[LDA on r²SCAN+rVV10 geometries] polar o-phase (Pca21) HfO2 (110) film with 8 layers of metal ions and vacuum on both sides, biaxially strained by +3%, bare surfaces, polar axis [001] (remark: not checked against measurements; it may have no barrier to the lower form; only metastable): surface energy (mean of both faces, relative to the equally strained crystal) = 1.7 J/m2, energy relative to the bulk monoclinic (P21/c) phase without strain = 685.5 meV per cation, magnitude of the difference between its faces' vacuum levels = 0.00 eV